Q: What does r2SCAN meta-GGA give for a neutral Tl self-interstitial in PtTl₂ [I4/mcm] (simulation box of 24 atoms)?
A: The electronic density of states near the Fermi level (within about 0.4 eV) is 0.409 states/eV per atom.

Q: What does SCAN give for Ir on the Ru site in skutterudite LaRu₄P₁₂ (1-in-8 replacement)?
A: The electronic density of states near the Fermi level (within about 0.4 eV) is 0.176 states/eV per atom.

Task: estimate the LAK result for PdTa₂S₄Se₂ [Cm].
Answer: electronic density of states near the Fermi level (within about 0.4 eV) 0.129 states/eV per atom

Q: What does DFT (PBE) give for Bi on the Ti site (6-fold site) in epsilon-TiO (1-in-18 replacement)?
A: The electronic density of states near the Fermi level (within about 0.4 eV) is 0.246 states/eV per atom.

Q: What does RPBE give for Bi substituting for Se (site 3 of 3) in Pd2Se3S [P21] (16.7% Bi)?
A: The electronic density of states near the Fermi level (within about 0.4 eV) is 0.449 states/eV per atom.

Q: What does DFT (PBE) give for FePd₂Co₃Ni₃ [P31m]?
A: The electronic density of states near the Fermi level (within about 0.4 eV) is 1.060 states/eV per atom, the electron spin polarization in an energy window around EF is -63.62 % and the maximum local spin moment is 2.793 Bohr magnetons.

Task: estimate the r2SCAN+D3(BJ) result for InSb₃Te₆ [Cm].
Answer: electronic density of states near the Fermi level (within about 0.4 eV) 0.129 states/eV per atom

Q: What does DFT-LDA give for Fe on the Ru site in ThRu₂B₂ [Fddd] (Fe doping level: 25%)?
A: The electronic density of states near the Fermi level (within about 0.4 eV) is 0.414 states/eV per atom.

Q: What does DFT (PBEsol) give for Al on the Ti site in WTiO₄ [Imm2] (1-in-4 replacement)?
A: The electronic density of states near the Fermi level (within about 0.4 eV) is 0.578 states/eV per atom.

Task: estimate the DFT (PBEsol) result for Hg substituting for Ga in AuGa2 [Fm-3m] (1 in 16).
Answer: electronic density of states near the Fermi level (within about 0.4 eV) 0.304 states/eV per atom

Task: estimate the DFT-LDA result for a neutral Se self-interstitial in ZrSeTe [P3m1] (simulation box of 27 atoms).
Answer: electronic density of states near the Fermi level (within about 0.4 eV) 0.365 states/eV per atom

Q: What does DFT-LDA give for a neutral vanadium vacancy in B2 VMn (simulation box of 32 atoms) (remark: doubtful: the average over energy may be far from the value at the Fermi level itself, and can even change the other way)?
A: The electronic density of states near the Fermi level (within about 0.4 eV) is 0.671 states/eV per atom.